First-principles data

With ωB97X-D3(BJ), we obtain for gaseous WHF2 (name: difluorohydridotungsten) (remark: a ground state's spin is unsure) a W–H distance of 1.723 angstrom, a W(center)–F(ligand) distance of 1.873 angstrom, a F–W–F angle of 126 degrees and a ∠F–W–H of 117 degrees.
With r²SCAN, we obtain for an In atom (bonded to 5 O; 3.45 Å from the defect) at interstitial H (charge -1; as H on metal; nearest metals Zn at 1.6 Å, Zn at 1.8 Å, Zn at 2.3 Å, Zn at 3.1 Å and In at 3.3 Å) in amorphous oxide of In and Zn in the atomic ratio 1:2 (remark: not checked against measurements; a learned potential made the glass; usually not the lowest form at this charge; includes a lasting rearrangement of the glass; without the cell's charged background, about 0.2 eV higher per unit of positive charge; with the core hole its sign may differ) an initial-state chemical shift of the In 1s binding energy from its mean in the defect-free film of -0.03 eV and an initial-state contribution to the In 1s binding energy shift, referenced to the same atom with no defect present of -0.22 eV.
With scalar-relativistic CCSD(T), we obtain for a free pair of neutral neon and ruthenium atoms (lowest electronic state found, head-on collision, vs. center-of-mass energy) (remark: not checked against measurements) a turning-point distance for a collision energy of 1 eV of 2.064 angstrom, a turning-point distance for a collision energy of 3 eV of 1.767 angstrom, a turning-point distance for a collision energy of 10 eV of 1.450 angstrom, a turning-point distance for a collision energy of 30 eV of 1.192 angstrom, a turning-point distance for a collision energy of 100 eV of 0.915 angstrom and a turning-point distance for a collision energy of 300 eV of 0.682 angstrom.
With r²SCAN, we obtain for Gd-doped polar orthorhombic Hf0.5Zr0.5O2 (Pca2₁) with Gd on 6.25% of cation sites and charge-compensating vacancies on 1.56% of O sites (Hf15Zr15Gd2O63 SQS (one configuration), (001) film, in-plane strain 0% biaxial, single domain, long axis labelled 1, polarization axis labelled 3 with its sense taken from the fluorite parent) (remark: not checked against measurements) an effective d33 of a film clamped by its substrate, along the film normal of -3.58 pm/V.
Calculations on the aqueous cleavage of the Si-Ge bond of SiH2(OH)-Ge(SiH3)3 (a cluster model of SiGe) by F⁻ (3 further explicit waters, etchant at 1 mol/L, associative path) with ωB97M-V/SMD//B3LYP-D4 (remark: this method missed its lab check) yield a Gibbs free energy of association of the separated reactants into the reactant complex at 25 °C of 16.9 kJ mol⁻¹, a ΔG‡(TS1) vs. separated reactants (Si–F formation, 25 °C) of 35.4 kJ mol⁻¹, a free-energy difference at 25 °C (first intermediate, an adduct, minus separated reactants) of 16.8 kJ mol⁻¹, a free energy of the second transition state (Si–Ge bond breaking) relative to the isolated reactants at 25 °C of 44.0 kJ mol⁻¹, a Gibbs free energy of the second intermediate (bond cleaved, new group on the central atom) relative to the separated reactants at 25 °C of -9.8 kJ mol⁻¹ and a G_rel of the 3rd TS (H transfer, T = 25 °C, zero at separated reactants) of 15.3 kJ mol⁻¹.
With rev-vdW-DF2//r2SCAN+rVV10, we obtain for CF4 adsorbate on a hydroxylated TiO2(001) anatase surface with a terminal OH coverage of 4.7 per nm² (intact molecule, surface coverage 0.78 nm^-2) (remark: not checked against measurements; the real surface's reconstruction is left out) an adsorption energy, defined as E(adsorbate/surface) − E(surface) − E(free adsorbate) of -0.18 eV.
Calculations on Fe on Au's site in Au (Fm-3m) with RPBE (remark: the same calculation in PBEsol missed its lab check) yield a principal value of the isotropic elastic dipole tensor, P (positive = expansive) of -3.1 eV.
Calculations on h-BN-like ZnO with 58.3% Mg substitution on the cation sublattice, layers constrained to be planar (zero pressure, one Mg28Zn20O48 SQS) with r2SCAN+rVV10 (remark: not checked against measurements) yield a lattice constant a of 3.459 angstrom and a unit-cell dimension along the c axis of 4.261 angstrom.
With PBEsol ΔSCF on r2SCAN+rVV10 geometries, we obtain for a Si atom (in a molecule with no bond to the surface; bonded to 3 O and C) of intact adsorbed SiPh(OMe)3 on amorphous SiO2 with 4.1 Si-CH3 per nm² (coverage 0.69 per nm²) (remark: not checked against measurements; one small patch, and a learned potential made the glass) a core-level Si 2p3/2 binding-energy shift (relative to Si bonded to 3 O and C in gaseous SiPh(OMe)3) of -0.73 eV.
Calculations on SiF2 adsorbed on β-Si3N4(0001) with 6.0 NH2 and 6.0 NH per nm² (coverage 0.67 per nm², intact) with ωB97M-V//r2SCAN+rVV10 (remark: not checked against measurements; at best metastable, as a reacted form is lower in r2SCAN+rVV10) yield an adsorption energy, defined as E(adsorbate/surface) − E(surface) − E(free adsorbate) of -1.15 eV.
Calculations on TiCl4/GaP(110), clean surface (intact molecule, surface coverage 0.80 nm^-2) with RPBE-D3//r2SCAN+rVV10 (remark: the same calculation in r2SCAN+rVV10 missed its lab check) yield an adsorption energy, defined as E(adsorbate/surface) − E(surface) − E(free adsorbate) of -0.92 eV.
With PBEsol ΔSCF on r2SCAN+rVV10 geometries, we obtain for a C atom (in C4F6, which has no bond to the surface; bonded to 2 F and 2 C; one of 2 alike) of reacted octafluorocyclobutane (split into C4F6 (with no bond to the surface) and 2 × F (on Si)) on clean Si(100)-p(2×2) with buckled dimers (θ = 0.85 nm⁻²) (remark: not checked against measurements; other products may be lower) a core-level C 1s binding-energy shift (relative to C bonded to 2 F and 2 C in gaseous C4F8) of -1.29 eV.
With r2SCAN with semicore states, we obtain for a Zn atom (bonded to 4 O at 1.91 to 1.95 Å) in amorphous InGaZnO4 cooled from the melt at 270 K/ps (no defects, quench #3) (remark: such values missed their lab check; a learned potential made the glass) a ⁶⁷Zn NQCC (C_Q) of 12.9 MHz.
Calculations on CaF2 (Fm-3m) (fluorite structure, (111)[11-2] shear, other stress components relaxed) with RPBE yield a true shear stress at a shear strain of 1.4% of 0.52 GPa, a true shear stress at a shear strain of 3.5% of 1.28 GPa, a true shear stress at a shear strain of 7% of 2.48 GPa, a true shear stress at a shear strain of 10.5% of 3.51 GPa, a true shear stress at a shear strain of 14% of 4.33 GPa and a true shear stress at a shear strain of 15.8% of 4.54 GPa.
With PBE0-D3(BJ)/SMD//B3LYP-D4, we obtain for hydrolytic Si–Br bond cleavage by aqueous acid (H3O⁺) in the SiH(SiH3)2–Br cluster model of halogen-etched Si (3 extra explicit H2O, [etchant] = 1 M, associative pathway) (remark: this method missed its lab check; probably too high, as the hydronium must stay beside the bond) a largest free energy barrier at 25 °C measured from the reactants or any preceding minimum of 56.9 kJ mol⁻¹ and a log₁₀(k_TST/s⁻¹) per bond (25 °C, [etchant] = 1 M) of 2.8.
With HSE06 ΔSCF on r2SCAN geometries, we obtain for a complex of a vacant carbon site and a fluorine dopant on a carbon site in 4H-SiC (4H polytype, charge +1, on the C site with 4 Si at 1.89 Å and the C site with 4 Si at 1.88 to 1.90 Å, atom: C with 4 Si at 1.89 to 1.96 Å, 2.9 Å from the defect) (remark: such values missed their lab check) a ΔEB(C 1s) relative to the same site in the perfect lattice of 0.59 eV and a ΔEB(C 1s) relative to the perfect-crystal C site average of 0.62 eV.
Calculations on the H-transfer step from adsorbed NHNH to the Ir(211) surface, NHNH* → NHN* + H* with RPBE//rev-vdW-DF2 (remark: not checked against measurements) yield a ΔEr (each adsorbed species calculated separately) of -0.13 eV.
With scalar-relativistic r2SCAN, we obtain for a free pair of neutral sodium and molybdenum atoms (lowest-lying state found, unrestricted orbitals) a number of spin-up minus spin-down electrons with the atoms 0.5 Å apart of 3, a number of spin-up minus spin-down electrons with the atoms 0.6 Å apart of 1, a number of spin-up minus spin-down electrons with the atoms 0.7 Å apart of 1, a number of spin-up minus spin-down electrons with the atoms 0.8 Å apart of 1, a number of spin-up minus spin-down electrons with the atoms 0.9 Å apart of 1 and a number of spin-up minus spin-down electrons with the atoms 1 Å apart of 1.
With HISS + one-dimensional multiphonon theory with HSE06 coupling, we obtain for an interstitial ruthenium atom in monoclinic HfO2 (P2_1/c) (overall spin moment 1 μB when the defect charge is +3, 2 μB when it is +2) (remark: a lower electronic state was found; the spin is unsure; from an extrapolated curve; other routes probably dominate; such values missed their lab check badly, and real capture can be far faster) a σn(T = 300 K) for direct multiphonon capture of an electron at a defect of charge +3 of 5.8e-23 cm².
Calculations on Si at the Σ17 (410)[001] symmetric tilt grain boundary in fcc Cu (solute concentration per unit boundary area: 1.26 nm⁻²) with PBEsol (remark: the same calculation in r2SCAN missed its lab check) yield an energy change on moving the solute from its most stable bulk Cu site to the most stable segregation site (negative if bound) of -0.33 eV.
With HSE06, we obtain for O interstitial in amorphous In-Ga-O (In:Ga = 1:5) (at a site where it rests at charge 0 as a peroxide ion, with O bonded to Ga at 1.96 Å, Ga at 1.98 Å, and O bonded to In at 2.06 Å, In at 2.26 Å) (remark: a learned potential made the glass; not checked against measurements, and a related check on crystals missed; one site in one model) an E(0/-2) - E_VBM of 1.64 eV.
Calculations on gaseous RuO(OH)2 (name: dihydroxooxoruthenium) with r2SCAN-D4//ωB97X-D3(BJ) (remark: not checked against measurements) yield an anion VDE of 1.97 eV.
With harmonic transition-state theory on rev-vdW-DF2, we obtain for H2O(ad) + O(ad) → 2 OH(ad) on (0001)-oriented Co (remark: this method missed its lab check on barriers; a lower minimum lies just before the saddle) a log10(kf/s⁻¹) at 200 °C, per site at unit coverages of 10.0, a log10(kf/s⁻¹) at 300 °C, per site at unit coverages of 10.3 and a log10(kf/s⁻¹) at 400 °C, per site at unit coverages of 10.6.
Calculations on the reaction [C5H6O2]H* + Ta(NMe2)5 → [C5H6O2]Ta(NMe2)4* + HNMe2 (Ta(NMe2)5 = pentakis(dimethylamido)tantalum) at a full inhibitor layer of acetylacetone (enol) (bound by Hacac → C5H7O2* + ½ H2; 2.5 per nm²), less one molecule per cell, on clean Ru(0001) surface (1.57 nm² surface unit cell) with r2SCAN+rVV10 (remark: not checked against measurements) yield a transition-state energy relative to the separated reactants of -0.59 eV, an activation energy Ea referenced to the adsorbed state of 0.58 eV, a reaction energy from the separated reactants to the adsorbed products of -1.35 eV and a reaction energy including product desorption, relative to the separated reactants of -0.51 eV.
With transition-state theory with Eckart tunneling on ωB97M-V//ωB97X-D3(BJ), we obtain for the gas-phase protolysis ScCl3 + N2H4 → Sc(NH2NH)Cl2 + HCl (remark: this method missed its lab check on rates; overstated, as the saddle lies below the reactants; the pair may be trapped as a complex) a log10 of the fraction of collisions leading to reaction at 100 °C (high-pressure limit) of -3.4, a log10 of the fraction of collisions leading to reaction at 200 °C (high-pressure limit) of -3.1, a log10 of the fraction of collisions leading to reaction at 300 °C (high-pressure limit) of -3.2 and a log10 of the fraction of collisions leading to reaction at 400 °C (high-pressure limit) of -3.3.
With HSE06, we obtain for a nitrogen dopant on an oxygen site in bixbyite In2O3 (charge +3, spin 1, about C1 symmetry, nucleus: In with 5 O at 2.09 to 2.19 Å, 2.62 Å from the atom with the most spin) an e²Qq/h of ¹¹⁵In of 295 MHz, a ηQ of 0.09, a spin-up minus spin-down electron count in the atom's Voronoi cell of 0.011 electrons, a local s-channel spin population (PAW-sphere projection) of -0.003 electrons, a p-projected spin magnetization within the atom's PAW sphere of 0.002 electrons and a Nd↑ − Nd↓ in the atom's PAW sphere of 0.007 electrons.
Calculations on splitting of Rh(C2H4)(CO)2* into Rh(CO)2* + C2H4* on the mixed aluminum/rhodium-terminated RhAl(110) surface with rev-vdW-DF2 (remark: this method puts whole depositions too far uphill) yield a ΔEr (each adsorbed species calculated separately) of -0.14 eV.
With LDA, we obtain for scandium-doped anatase TiO2 (12 f.u. cell, 3 Ti → Sc, 1 additional Sc inserted interstitially) (most stable ordering identified (P1), optimized at zero stress, undistorted anatase axes labeled so that a ≤ b, single-domain state at 0 K and fixed strain) (remark: the same calculation in r2SCAN+rVV10 missed its lab check; a very soft mode makes the permittivity uncertain along one axis; functionals disagree over twofold along one direction; the cell is polar, so this may be a frozen ferroelectric's response) an average static dielectric constant of 109, an εs along a of 40.1, a static κ along the b axis of 267 and a static k value in the c direction of 19.7.
With ωB97X-D3(BJ), we obtain for the gas-phase reaction Si(CH3)3(N(CH3)2) + Si(NH2)4 → Si(CH3)3(NH2) + Si(NH2)3(N(CH3)2) (second reactant: a molecular model of an amino group; surface modeled: silicon nitride) an entropy of reaction at 298 K and 1 bar of 15.2 J/(mol K) and a ΔZPE of reaction of -1.3 kJ mol⁻¹.
Calculations on the dissociation of adsorbed SiClI3 into adsorbed SiI3 and Cl on the Co/Si-terminated CoSi(100) surface with rev-vdW-DF2 (remark: not checked against measurements; an adsorbate has partly split) yield a ΔEr (each adsorbed species calculated separately) of -0.18 eV.
Calculations on an added aluminum atom in borosilicate glass with B:Si = 4:15 (defect charge +2, EF at mid-gap, mean over cells (lowest-energy site in each)) with r²SCAN (remark: not checked against measurements; the glass is a bond-switching model) yield an E_sol (ref. bulk Al) of 3.27 eV and a solution energy relative to an isolated Al atom of -0.32 eV.
With rev-vdW-DF2//r2SCAN+rVV10, we obtain for butanethiol adsorbed on hydroxylated wurtzite ZnO(0001) (5.6 bridging OH/nm²) (1.08 nm² surface unit cell) (remark: not checked against measurements; includes a rearrangement of the surface; the polar slab has an unscreened field) an adsorption energy for molecular (undissociated) adsorption, negative if favorable of -0.64 eV.